DFT results

Calculations on the reaction GaCl3(g) → GaCl2* + Cl* (dissociative adsorption; GaCl2 goes to the As atom and Cl to the Ga atom) at two bonded surface atoms (bare Ga and bare As) on clean GaAs(111)A-2×2 (1.66 nm² cell) with r2SCAN+rVV10 (remark: other bonds change too) yield a ZPE correction to the reaction energy, separated reactants → product of 0.03 eV.